Simulation summary

r²SCAN run on ringwoodite (Mg2SiO4), (111) facet, terminated by half a layer of Mg, with 4 O beneath, from the bulk band edges finished: electron affinity = -1.42 eV
r2SCAN+rVV10 run on Tl2GeTeO6 (#146) finished: layer electron affinity = 2.39 eV, layer thickness between outermost nuclei = 5.34 Å, layer strain when freed = -0.3 %, layer spacing in the crystal = 7.27 Å, shortest contact between layers = 3.53 Å
r2SCAN+rVV10 run on NiCoTe2 (Ibam) finished: energy of formation = -0.08 eV per atom
HSE run on strontium niobium nitride Sr2NbN3 (#15), (10-1) facet, SrNb-terminated, with N beneath, from the bulk band edges finished: ionization potential = 3.28 eV
r²SCAN run on titanium oxide Ti4O5 (#87), (001) facet, Ti4O5-terminated, with Ti4O5 beneath finished: tensile surface stress averaged over directions = 3.1 N/m
r2SCAN with HSE06 band edges run on V2Te2O9 (P21/c), C on O's site, site 4e at 0.19 0.64 0.95 (remark: further charges may be stable) finished: transition level above valence band (+4/+3) = 2.31 eV, transition level below conduction band (+4/+3) = 0.93 eV, transition level above valence band (+3/+1) = 2.34 eV, transition level below conduction band (+3/+1) = 0.89 eV, transition level above valence band (+1/-2) = 2.52 eV, transition level below conduction band (+1/-2) = 0.71 eV
r2SCAN+rVV10 run on C6H2Cl3OTl (001) surface (#15), H-terminated, with Cl beneath, from the bulk band edges finished: ionization potential = 5.18 eV
HSE run on m-HfO2, substitutional titanium impurity at the hafnium site paired with the hafnium vacancy (remark: the host may rearrange around Ti_Hf–v_Hf(-1); the host may rearrange around Ti_Hf–v_Hf(-2); Ti_Hf–v_Hf can rearrange into a lower defect) finished: transition level above valence band (-1/-2) = 1.97 eV, transition level below conduction band (-1/-2) = 3.72 eV
HSE run on SrZn2N2 (P-3m1), (10-10) surface, ending in half a plane of Sr over ZnN, from the bulk band edges (remark: The ionisation energy lies outside the usual range, so it may be wrong) finished: ionization potential = 1.86 eV
r2SCAN with HSE06 band edges run on Cu2MgSiSeS3 (Cm), Mg vacancy finished: unpaired electrons (charge -1) = 1, unpaired electrons (charge -2) = 0.00
r2SCAN+rVV10 run on CHKN2 (001) surface (#19), terminated by H (out of CNH), with N, KC, N, K, N, CN (out of CNH) and H beneath, from the bulk band edges finished: ionization potential = 4.89 eV
r²SCAN run on AgGaO2 (Pna21), (110) surface, ending in O over Ga and O, from the bulk band edges finished: electron affinity = 6.09 eV
r²SCAN run on ruthenium aluminum silicide Ru6AlSi5 (#71), (001) facet, Ru2Si2-terminated, with Ru2AlSi beneath finished: tensile surface stress averaged over directions = 4.5 N/m
PBE0 run on ordered Hf0.5Zr0.5O2 (#7), substitutional gallium impurity at the hafnium site paired with a substitutional yttrium impurity at the zirconium site, an ordered alloy (remark: the host may rearrange around Ga_Hf–Y_Zr(+1); the host may rearrange around Ga_Hf(+1)) finished: binding energy (positive if they attract) (Ga_Hf(+1) + Y_Zr(0) → Ga_Hf–Y_Zr(+1)) = 1.22 eV
r²SCAN run on TiSn7O16 (Immm) finished: volume = 11.9 Å³ per atom
r2SCAN+rVV10 with HSE06 band edges run on CuInGeSe4 (#82), indium vacancy (remark: further charges may be stable) finished: unpaired electrons (charge -1) = 0.00, unpaired electrons (charge -2) = 1, unpaired electrons (charge -3) = 0.00
r2SCAN+rVV10 run on CeBiOS2 (#129) finished: exfoliation energy = 40.4 meV/Å², exfoliation energy = 64 meV/atom, layer states at Fermi level = 0.63 per eV per atom, layer work function = 3.40 eV, layer net moment = 0.85 μB per formula unit
r2SCAN with HSE06 band edges run on Zn2Si2AsP3 (C2), interstitial H finished: transition level above valence band (+1/-1) = 1.15 eV, transition level below conduction band (+1/-1) = 0.75 eV
r2SCAN+rVV10 run on Bi1.25Cr0.75Te3 (#166), random solid solution finished: mean nearest neighbour distances (Bi–Te) = 3.14 Å, mean nearest neighbour distances (Cr–Te) = 2.82 Å
r2SCAN+rVV10 run on C20H12Cd3N14S6 (P-1), (110) surface, ending in S (out of CS) over C (out of CS) and CdCN finished: outer atoms move out from slab middle (S) = -0.27 Å
r²SCAN run on calcium tantalum oxide Ca4Ta2O9 (#165), neutral oxygen vacancy, site 6f at 0.26 0 0.25, O-rich finished: unrelaxed formation energy = 6.42 eV, change of net moment = 0.0 μB
r2SCAN+rVV10 run on barium hafnium sulfide Ba6Hf5S16 (#139), (100) facet, Ba6Hf5S16-terminated, with Ba6Hf5S16 beneath finished: outer atoms move out from slab middle (Hf) = -0.12 Å, outer atoms move out from slab middle (Ba) = -0.44 Å
r²SCAN run on Heusler Ni2TiIn (110) surface, Ni2TiIn-terminated, with Ni2TiIn beneath finished: work function = 4.40 eV
r²SCAN run on Ca2NBr (0001) surface (#166), terminated by half a layer of Br, with Ca beneath finished: empty surface states below conduction bottom = 0.36 eV, tensile surface stress averaged over directions = 0.3 N/m